First-principles data

We ran r2SCAN+rVV10 on NaRbCsCl3 in P2_1/m and found that its mh* along a is 0.89 m0 and its hole effective mass along the b axis is 8.8 m0.
When C19H13ClN2O2 in P-1 is calculated with r2SCAN+rVV10, the hole effective mass at 7° from the normal to the ac plane is 10 m0 and the mh* (5° from a) is 34 m0.